First-principles data

Sr3Pt2P4 (C2/m) | DFT (r2SCAN) | average interband ε₂ between 800 and 2500 nm 8.1
TlFeOsO6 (P312) | r²SCAN+U | average interband ε₂ between 800 and 2500 nm 7.0
LaYRh4Ge4 (P4/mmm) | DFT (r2SCAN) | average interband ε₂ between 800 and 2500 nm 29
CeIrH3 (Cmcm) | DFT (r2SCAN) | average interband ε₂ between 800 and 2500 nm 11
ScZr2AlC (P4/mmm) | DFT (r2SCAN) | average interband ε₂ between 800 and 2500 nm 6.9
NbCrB2 (Amm2) | DFT (r2SCAN) | average interband ε₂ between 800 and 2500 nm 33
HfSn2 (Cmcm) | DFT (r2SCAN) | average interband ε₂ between 800 and 2500 nm 37
Y3Ir2Sn3 (Cmcm) | DFT (r2SCAN) | average interband ε₂ between 800 and 2500 nm 27
YNiSi (Pnma) | DFT (r2SCAN) | average interband ε₂ between 800 and 2500 nm 19
La2Ni3ZnP4 (P-4m2) | DFT (r2SCAN) | average interband ε₂ between 800 and 2500 nm 27
Y2Ru3 (Cmce) | DFT (r2SCAN) | average interband ε₂ between 800 and 2500 nm 45
W3Rh5 (Amm2) | DFT (r2SCAN) | average interband ε₂ between 800 and 2500 nm 61
TaPd2Pt (I4/mmm) | DFT (r2SCAN) | average interband ε₂ between 800 and 2500 nm 14
TaMnGaC (P63mc) | DFT (r2SCAN) | average interband ε₂ between 800 and 2500 nm 35
V2AuN (R-3m) | DFT (r2SCAN) | average interband ε₂ between 800 and 2500 nm 42
Ni8PtSi4B2 (I-42m) | DFT (r2SCAN) | average interband ε₂ between 800 and 2500 nm 30
BaNi6Ga4 (P-6m2) | DFT (r2SCAN) | average interband ε₂ between 800 and 2500 nm 44
Nb2VRu5 (Pbam) | DFT (r2SCAN) | average interband ε₂ between 800 and 2500 nm 46
BaMgNiGa2 (P4/mmm) | DFT (r2SCAN) | average interband ε₂ between 800 and 2500 nm 21
NaHg6Tl (P4/mmm) | DFT (r2SCAN) | average interband ε₂ between 800 and 2500 nm 35
Ti4NbNi4P4 (I4/m) | DFT (r2SCAN) | average interband ε₂ between 800 and 2500 nm 36
Y2Pt9Ge (P4/mmm) | DFT (r2SCAN) | average interband ε₂ between 800 and 2500 nm 34
Y3MgCo2 (P4/mmm) | DFT (r2SCAN) | average interband ε₂ between 800 and 2500 nm 24
Y2Ru5Al9 (I4/mmm) | DFT (r2SCAN) | average interband ε₂ between 800 and 2500 nm 20